First-principles data

Crystal  Symmetry  System  Theory  Density of electronic states g(E) within roughly 0.2 eV on either side of the Fermi level [states/eV per atom]
B₂NiPt  I-4m2  under an applied pressure of 4.5 GPa  HISS+SOC  0.089